## Ba2PbSn3O9 (space group #123), at 2.5 GPa
PBE results
computed smallest direct gap: 1.462 eV